Computed values

- PtSnS2Se2 (Pm, No. 6), freestanding sheet, 2-layer-thick film: PBE+D3(BJ) (remark: doubtful) CBM depth below vacuum 4.43 eV
- Mo4Ti (Fmmm, No. 69): EAM (force field) minimum optical phonon frequency ω_min at the Γ point (imaginary modes negative) 82.30 cm^-1
- ZrPtSi (F-43m), (110) surface, 6.5 Å film: GGA-PBE surface formation energy 1.96 J/m²
- AlGaIn2Sb4 (P-4m2, No. 115), Ga_Sb^0 (next to 2 Ga and 2 In), 32-atom host supercell, chemical potentials taken from the elemental phases: r²SCAN (remark: doubtful: it includes the strain energy of another functional's geometry) formation energy E_f 1.24 eV
- AlGa2As3 (Cm, No. 8): r²SCAN cell parameter a 6.943 Å, b 12.03 Å, unit cell dimension c 4.014 Å
- ordered Sn0.5Si0.5O2 (Cmmm, No. 65), Ga_Sn, biaxial ε∥ = +2% on (001) ≡ {001}_tet, doping level 1/4: r²SCAN (remark: doubtful: it includes the strain energy of another functional's geometry) substitution energy E_sub 1.02 eV
- MgS2 (R-3m), (11-20) surface, 3.9 Å film: HSE calculated VBM–CBM gap 2.85 eV
- SnVS3Se (P21/m, No. 11), freestanding sheet, 1-layer: PBE+D3(BJ) energy of cleavage 0.41 J/m²